compound; space group; system; method; remark; result; experiment
ordered Mg0.25Cd0.75Te; Amm2; Ni interstitial; r2SCAN+rVV10; -; "E_b of one added Ni atom -1.93 eV; relaxation volume of one Ni interstitial 2.6 Å³; change in total magnetization of the cell upon insertion of one Ni atom 0.00 μB"; -
Cd3ZnTe4; I-42m; (110) surface; r2SCAN+D3; -; "ionization potential (semilocal DFT) 5.48 eV; CBM depth below vacuum (semi-local functional) 4.14 eV"; -
Cu4Si; I4/m; (121) surface; r2SCAN meta-GGA; on (121), next to Cu; "r2SCAN E_act for NH3_ads dissociation 1.64 eV; activation barrier E_a for dissociative adsorption of NH3(g) calculated with the r2SCAN functional 0.97 eV; adsorption energy ΔE_ads of NH3 dissociated into neighboring fragments, calculated with r2SCAN -0.07 eV; transition-state (TS) energy for NH3 splitting at the r2SCAN level 0.974 eV"; -
HfLaN2(10-14) slab; R-3m; -; r2SCAN meta-GGA; -; E_ad of F using r²SCAN -2.852 eV; -
Zr4ZnN3; P63/mmc; -; r2SCAN meta-GGA; -; "modulus of rigidity (G) 99 GPa; Young modulus 251 GPa"; -
orthorhombic VCaO3; -; -; r2SCAN+U+rVV10; -; theoretical electronic band gap 0.32 eV; -
orthorhombic strontium stannate(001) slab; Pnma; -; DFT (PBEsol); -; surface energy per unit area 1.27 J/m^2; -
RuMgLaBaO6; R3; -; r2SCAN meta-GGA; -; enthalpy of formation -2.65 eV per atom; -
orthorhombic palladium disulfide; Pbca; -; optB86b-vdW; -; "ρ 4.95 g/cc; formation energy ΔE_cp relative to the most competing phases -26 meV atom⁻¹; D(E_F) 0.07 per eV per atom"; density 4.71 g/cm³ (orthorhombic)
BiSc5Te4; Immm; -; r2SCAN meta-GGA; -; net magnetization 0.00 μB per atom; -
Tl2Se5; C2/m; -; r2SCAN+rVV10; -; atomic volume 27.7 Å³ per atom; -
ordered Mg0.75Cd0.25Te; P-43m; -; HSEsol; -; enthalpy of formation -0.90 eV per atom; -
HgPb3K8Cl16; C2/m; -; r2SCAN+rVV10; -; "ρ 3.37 g/cc; formation energy ΔE_cp relative to the most competing phases 13 meV atom⁻¹; cohesion energy 3.25 eV per atom"; -
AgTe2; Pa-3; -; r2SCAN+rVV10; -; "modulus of rigidity (G) 17 GPa; Young modulus 46 GPa"; -
Cs3IO5; Cmcm; (110) surface; r2SCAN meta-GGA; -; surface energy per unit area 0.28 J/m^2; -
ordered Cd0.8Zn0.2Te; I-4; -; DD-RSH-CAM with spin-orbit coupling; -; theoretical lowest direct band-to-band transition energy minus band gap in DD-RSH-CAM 0.00 eV; -
Al2InN3(100) slab; Cmc21; -; DD-RSH-CAM, as a correction to r2SCAN; -; "depth of the DD-RSH-CAM conduction band minimum below the vacuum level 2.53 eV; DD-RSH-CAM ionization potential of the most stable surface 6.64 eV"; -
MgNa2Br2Cl2(100) slab; Cmmm; -; r2SCAN+rVV10; -; surface energy per unit area 0.34 J/m^2; -
In5Rh2Sc4(001) slab; P2/m; -; r2SCAN meta-GGA; -; work function φ 3.81 eV; -
Ti3Hf2Si4(210) slab; P41212; -; r2SCAN meta-GGA; -; work function φ 4.05 eV; -
Ca2V2O7 (calcium pyrovanadate); P-1; neutral vanadium monovacancy; r2SCAN meta-GGA; -; change in total cell magnetization due to one vacancy 1 μB; -
CrP2 (chromium diphosphide); C2/m; H interstitial; r2SCAN meta-GGA; -; "E_b of one added H atom -1.20 eV; relaxation volume of one H interstitial 3.2 Å³; change in total magnetization of the cell upon insertion of one H atom 0.00 μB"; -
NiTlS; P4/nmm; -; r2SCAN+rVV10; -; atomic volume 19.4 Å³ per atom; -
In6MoO12; R-3; (0001) surface, against: water; band alignment in DD-RSH-CAM (as a correction to r2SCAN); -; "band-edge margin for H₂ production at pH 7 with the DD-RSH-CAM functional -0.05 eV; OER driving force of valence-band holes (DD-RSH-CAM, pH 7) 3.34 eV; limiting driving force for water splitting at pH 7 (DD-RSH-CAM) -0.05 eV"; -
AlZr7N8; Fm-3m; -; r2SCAN meta-GGA; -; enthalpy of formation -1.78 eV per atom; -
Heusler alloy TiRu2Ge(331) slab; -; -; r2SCAN meta-GGA; -; work function φ 4.28 eV; -
MoW12Al7O48; P1; -; r2SCAN meta-GGA; -; theoretical electronic band gap 1.99 eV; -
Al3Sr3N5; P-1; -; the study of doping limits (r2SCAN, against HSE06's band edges); -; "n-type Fermi-level pinning position below the conduction band edge 0.05 eV; p-type doping limit above the VBM 0.45 eV"; -
ZrTa2N4; Cmcm; -; r2SCAN meta-GGA; -; "surface energy of the easiest face's energetically favored termination at the upper limit of the N chemical potential 1.55 J/m^2; work function Φ for the most stable facet and termination at the N-rich limit 3.63 eV"; -
NbTiBiO6; P1; -; r2SCAN meta-GGA; -; net magnetization 0.00 μB per atom; -
SnAuCu; I4/mmm; -; r2SCAN meta-GGA; -; "surface energy of the most stable facet and termination 0.66 J/m^2; work function of the most stable termination of the lowest-energy surface 4.23 eV"; -
Ni3IrGe4; Pm; -; r2SCAN meta-GGA; -; theoretical electronic band gap 0.00 eV; -